First-principles data

* otherwise clean Ge(001)-2×1 under −3.0% in-plane strain, reaction SiH2* → SiH* + H* (decomposition of an adsorbed fragment; the group's H moves to a surface Ge atom that is two bonds from its site) bridging the two atoms of one dimer (Ge and Ge), lateral cell area of 2.41 nm²: HSE06-D3(BJ)//r2SCAN+rVV10 (remark: r2SCAN+rVV10 missed its lab check on barriers; the surface rearranged as it relaxed) E$_a$ 1.59 eV, activation energy for the back reaction 1.08 eV
* β-Si$_3$N$_4$(0001) terminated with 6.0 NH$_2$ and 6.0 NH groups per nm², reaction N-H* + Mo(NtBu)2(NMe2)2 → N-Mo(NtBu)2(NMe2)* + HNMe2 (first ligand exchange), lateral cell area of 1.50 nm²: ωB97M-V//r2SCAN+rVV10 (remark: r2SCAN+rVV10 missed its lab check on barriers) activation barrier relative to the adsorbed state 0.93 eV, saddle-point energy relative to the separated reactants 0.08 eV, energy barrier of the reverse surface reaction, from adsorbed products 0.74 eV
* clean (11$\bar{2}$0) surface of GaN, reaction Al (adatom) + Ga (top layer) → Al (top layer) + Ga (adatom) (an adatom's exchange into the top layer), lateral cell area of 1.14 nm²: HSE06-D3(BJ)//r2SCAN+rVV10 (remark: not checked against measurements; its electronic state is in doubt) E$_a$ 1.36 eV, activation energy for the back reaction 3.04 eV
* 2×1-reconstructed Si(100) with both atoms of each dimer terminated by one H apiece, reaction TiBr4 → TiBr3* + Br* (opening one of the surface's Si-Si bonds), slab cell with a surface area of 1.18 nm²: HSE06-D3(BJ)//r2SCAN+rVV10 (remark: r2SCAN+rVV10 missed its lab check on barriers) activation energy from the adsorbed state 1.26 eV, E$_{TS}$ − E(separated reactants) 0.60 eV